First-principles data

* reaction Ir(C2H4)2(acac)(g) + 2 N2H4(g) → Ir(s) + 3/2 C2H4(g) + 4 HCN(g) + 2 CO(g) + 13/2 H2(g), acac: acetylacetonate: ωB97M(2) with measured sublimation enthalpies (remark: the same calculation in ωB97M-V missed its lab check) heat of reaction at 298 K (ΔH) 5.34 eV
* GaN, layered hexagonal, buckling suppressed by constraint, cation-site dopants Be (12.5%) and Ge (12.5%), no applied stress, one SQS realization with cell contents Ga₃₆Be₆Ge₆N₄₈: DFT-PBEsol (remark: not checked against measurements) a 3.236 Å, cell length c 4.770 Å
* diamond cubic Si (space group Fd-3m), Sn on Si's site next to interstitial Cl, net spin 0 μB at charge +1 and 1 μB at charge 0: HISS (remark: the pair isn't bound at some charges; such values missed their lab check) lattice relaxation energy in charge state +1, starting from the relaxed structure of charge state 0 0.25 eV
* the aqueous cleavage of the Si-Si bond of SiH(SiH3)2-SiH3 (a cluster model of silicon) by HF, 4 further explicit waters, etchant at 1 mol/L, associative path: ωB97M-V/SMD//B3LYP-D4 (remark: this method missed its lab check; the change with temperature is unreliable) ΔG‡(80 °C, largest rise from reactants or any earlier minimum) 128.8 kJ/mol, decadic logarithm of the Eyring–Polanyi rate per bond in s⁻¹ at 80 °C with etchant at 1 mol dm⁻³ -6.2
* pristine wurtzite ZnO(10-10), surface Zn atom (bonded to 3 O, and to O of the adsorbate; 0.1 Å above the adsorbate-free surface's top heavy atom) beside the adsorbed product of the step MeOH → OMe* + H* (MeOH dissociates at a bond to H), at a coverage of 0.75/nm²: r2SCAN+rVV10 (remark: the product may have lower forms) shortest Zn–O bond length 1.91 Å, Zn-O bond length (max) 2.03 Å, surface–adsorbate Zn–O bond length 2.04 Å
* adsorbate-free β-Si₃N₄(0001), etch step ClF3(g) → ClF (on 1 Si) + 2 F (each on 1 Si) (ClF3 breaking its Cl-F bond), cell area 1.50 nm²: r2SCAN+rVV10 (remark: the surface is metastable, as it has a lower form) pre-reaction highest occupied energy level of the slab with respect to vacuum -6.21 eV, vacuum-aligned LUMO level of the starting slab -3.34 eV, change in outward dipole moment per cell from the initial surface to the adsorbed products -0.48 e Å
* SiC (space group F-43m), compressive loading in the [110] direction, uniaxial stress state: DFT (r2SCAN) (remark: past the first instability in r2SCAN) lateral strain ε_lat parallel to [001] at 24% axial shortening 6.8 %
* (001) SnF₄, ligand transfer F* + AlCl2(CH3) → Cl* + AlFCl(CH3), which hands Cl to a top Sn atom (originally bonded to 6 F), 1.65 nm² supercell: transition-state theory on r2SCAN+rVV10 (remark: this method missed its lab check on barriers; a higher saddle may lie on the way; the products lie above the transition state) log10 of the kinetic constant in s⁻¹ for the adsorbed molecule passing over the barrier at 150 °C 9.1, log10 of the kinetic constant in s⁻¹ for the adsorbed molecule passing over the barrier at 250 °C 9.7, log10 of the kinetic constant in s⁻¹ for the adsorbed molecule passing over the barrier at 350 °C 10.2
* reaction Al(CH3CH(CH2)CH3)3* → Al(CH3CH(CH2)CH3)2* + CH3CH(CH2)CH3* on Al/Sc-terminated Al3Sc(111) precovered with 15.3 Al per nm², supercell area of 2.03 nm²: harmonic transition-state theory on RPBE//rev-vdW-DF2 (remark: the surface itself rearranges; the layer rearranges into a higher form than its reference, and a lower one may exist; no saddle, as the path falls straight to the products; may be too fast, as any rise to the separated fragments isn't counted) log₁₀ of the surface reaction probability per collision from the gas phase at 300 °C -9.6
* hydroxylated α-Al2O3(1-102), with 4.1 terminal OH and 4.1 bridging OH per nm², C atom (in C5H7O2; bonded to 3 H and C; one of 2 alike) of reacted acetylacetone (enol) (split into C5H7O2 (on Al) and H (on O)), coverage 0.82 per nm²: r2SCAN ΔSCF on r2SCAN+rVV10 geometries (remark: not checked against measurements; other products may be lower) carbon 1s core-level shift relative to C bonded to 3 H and C in acetylacetone vapour, averaged over 2 such atoms -0.86 eV, initial-state part of the C 1s shift (relative to C bonded to 3 H and C in gaseous Hacac, a mean over 2 such atoms) 0.08 eV, final-state (screening) part of the C 1s shift (relative to C bonded to 3 H and C in gaseous Hacac, a mean over 2 such atoms) -0.94 eV
* (0001) face of low quartz (α-SiO₂), terminated by geminal silanols at 9.7 per nm², N atom (in C11H25HfN3; bonded to H, 2 C and Hf; donating an H bond to O; N-C 1.47 to 1.48 Å, N-Hf 2.31 Å) of reacted HfCp(NMe2)3 (turned into C11H25HfN3 (with H2 from the slab, on O)), at a coverage of 0.70/nm²: HSE06 ΔSCF on r2SCAN+rVV10 geometries (remark: not checked against measurements; other products may be lower) core-level shift of N 1s, referenced to N bonded to 2 C and Hf in isolated HfCp(NMe2)3, mean of 3 such atoms 2.58 eV
* c-BN, C_N–Va_N center, charge +1, spin 1/2, about Cs symmetry, nucleus: B with 4 N at 1.55 to 1.60 Å, 2.41 Å from the atom with the most spin, mean of 2 alike: PBEsol on HSE06 geometries isotropic ¹¹B hyperfine coupling constant 5.16 MHz, axial part b of the boron-11 hyperfine tensor (where A∥ = a + 2b) 0.84 MHz, CQ(¹¹B) 0.61 MHz, Voronoi atomic spin population ρ 0.007 electrons
* AlN, layered hexagonal, buckling suppressed by constraint, cation-site dopants Ga (16.7%) and Lu (16.7%), no applied stress, one SQS realization with cell contents Al₃₂Ga₈Lu₈N₄₈: DFT (r2SCAN) (remark: not checked against measurements) energy relative to the wurtzite phase 247.2 meV per formula unit
* amorphous In-Ga-Zn oxide (In:Ga:Zn = 1:2:1), O atom (bonded to 1 In, 1 Ga and 1 Zn at 1.81 to 2.19 Å), defect-free, quenched sample 7: r2SCAN with semicore states (remark: such values missed their lab check; a learned potential made the glass) electric quadrupole coupling constant C_Q of the O-17 nucleus 5.24 MHz
* baddeleyite-type HfO₂, Ca_Hf–Hᵢ center, charge 0, spin 1/2, about C1 symmetry, nucleus: H with 1 O at 0.99 Å, 1 Ca at 2.18 Å and 1 Hf at 2.43 Å, part of the defect, 2.99 Å from the atom with the most spin: DD-PBE0 on HSE06 geometries (remark: this charge is never the stable one) A_iso(¹H) -0.43 MHz, ¹H dipolar hyperfine coupling T (A∥ = a_iso + 2T) 2.12 MHz, Voronoi atomic spin population ρ 0.000 electrons
* elementary step SiH(CH₃)₃* → Si(CH₃)₃* + H* on CH₃-covered Mo(110) with 7.1 preadsorbed CH₃ per nm², supercell area of 1.12 nm²: r2SCAN+rVV10//rev-vdW-DF2 (remark: the same calculation in rev-vdW-DF2 missed its lab check on clean surfaces' barriers; the clean surface's value is doubtful) ΔEa,app (covered − clean), with gas-phase reference states 0.40 eV
* hydroxylated hexagonal La2O3(0001), with 10.0 OH per nm², F atom (in F5W; bonded to W, and to 2 La of the surface) of the adsorbed product of the step O-H* + WF6 → O-WF5* + HF, coverage 0.83 per nm²: r2SCAN on r2SCAN+rVV10 geometries (remark: one of several forms of this termination; the surface is metastable, as it has a lower form; the product may have lower forms; a little less sure, as it converged slowly) q_Bader(F) with the core hole (hole charge included) -0.04 e, ΔN_Bader of the adsorbate (core-hole state minus ground state, overestimates charge transfer) 0.20
* amorphous oxide with a metal composition of In:Ga:Zn = 1:3:6, Ga atom (with a share of the trapped electrons; neighbours O at 1.91, 1.92 and 1.96 Å; nearest metal Zn at 2.49 Å; 1.54 Å from the defect) at an O vacancy with one H 2.9 Å away (charge -1; as H on metal; the missing O was bonded to 1 Ga and 2 Zn; the metals nearest to the vacant site are Ga at 1.5 Å, Zn at 1.7 Å, Zn at 1.8 Å, Zn at 2.7 Å and Ga at 3.3 Å): HSE06 ΔSCF on r2SCAN geometries (remark: not checked against measurements; a learned potential made the glass; metals trap two of the electrons, and in HSE06 such forms are almost never as stable as charge +1; without the cell's charged background, about 0.2 eV higher per unit of positive charge) Ga 2p binding energy relative to the average for gallium in the defect-free film -0.52 eV
* first saddle point for aqueous HF/H₃PO₄ cleavage of the Si-N bond of Si(NHSiH₃)(NH₂)₂-NHSiH₃, a cluster model of SiN_x, with HF as the etchant, 3 further explicit waters, etchant at 1 mol/L, its parts already together, associative path; at this point: Si-F forms: ωB97M-V/SMD//B3LYP-D4 Wiberg bond index (WBI) for the Si-N bond to the departing group 0.90, IAO-derived charge of the silicon center 1.79 e, intrinsic atomic orbital (IAO) charge of the departing nitrogen -1.16 e, Wiberg bond index of the forming Si–F bond 0.10
* free-standing GeO₂ in the rutile structure (P42/mnm, (101) slab, thickness = 6 cation layers), 2 by 1 cell, each surface having taken up 2 NH₃ for every 46 Å²: r2SCAN+rVV10 (remark: not checked against measurements) average M–NH₂ bond length for surface NH₂ coordinated to 2 cations 2.03 Å, mean Bader charge qB of surface NH₂ species shared by 2 metal centres -0.43 e, average M–NH₃ bond length for surface NH₃ coordinated to 1 cation 1.99 Å, net Bader charge averaged over surface NH₃ units each bonded to 1 metal ion 0.17 e, average metal–oxygen bond distance for surface O bonded to 2 cations 1.82 Å, avg. Bader charge of surface O (CN = 2) -1.27 e
* In vacancy in the interfacial region between Al₂O₃ and the As-terminated In₀.₅Ga₀.₅As(001) substrate, 2.3 Å into the In0.5Ga0.5As from interface 2, the lower As-terminated (001) face of In0.5Ga0.5As against Al2O3, at a site bonded to 4 As, Fermi level at the VBM of In0.5Ga0.5As, against tetragonal In: DFT (r2SCAN) (remark: one site in one model; the defect moves or rebonds away from this site; not checked against measurements) E^f (q = +1) 1.88 eV, E^f (q = 0) 2.48 eV, E^f (q = -1) 3.15 eV
* InGaZnO4 (space group P2/m), W on In's site next to Zn on Ga's site, Ga and Zn ordered in rows, charge +1, spin 1/2, on the In site with 6 O at a mean 2.19 Å, about C1 symmetry, nucleus: Ga with 5 O at 1.84 to 2.12 Å, 3.63 Å from the atom with the most spin: hybrid DFT (HSE06) e²qQ/h for ⁶⁹Ga 29.0 MHz, electric field gradient asymmetry parameter 0.53, Voronoi atomic spin population ρ 0.003 electrons, l = 0 projected spin population in the atom's PAW sphere 0.002 electrons, l = 1 component of the spin population in the atom's PAW sphere 0.002 electrons, d contribution to the site's PAW-sphere spin magnetisation 0.001 electrons
* HfZrO4 (space group Cmmm), Re on Zr's site: DD-RSH-CAM d_min(Re–O), q = +3 1.85 Å, Re displacement from the ideal lattice site, charge state +3 0.00 Å, d_min(Re–O), q = +2 1.86 Å, Re displacement from the ideal lattice site, charge state +2 0.00 Å, d_min(Re–O), q = +1 1.94 Å, Re displacement from the ideal lattice site, charge state +1 0.00 Å
* InAl3P4 (space group P-43m), Mn on In's site, an ordered alloy, in the growth that favours it most, with chemical potentials relative to the elements of -0.71 eV for Mn and -0.25 eV for In: r2SCAN with HSE06 band edges (remark: not checked against measurements) formation energy in the +2 charge state with the Fermi level at the valence band maximum 0.93 eV, formation energy in the +1 charge state with the Fermi level at the valence band maximum 0.82 eV, formation energy in the 0 charge state with the Fermi level at the valence band maximum 1.23 eV, formation energy in the -1 charge state with the Fermi level at the valence band maximum 1.99 eV, ΔHf (EF = E_VBM + Eg/2) 0.79 eV